crystal; symmetry; theory; relative total energy (P4/nmm phase taken as zero) [meV atom⁻¹]
rhombohedral LaSF; R-3m; PET-MAD-S 1.6 (machine-learned potential); 112.7